Simulation summary

According to r²SCAN, Cs<sub>2</sub>KInBr<sub>4</sub> (#10) (at 4.5 GPa) has an average volume per atom of 34 Å^3/atom.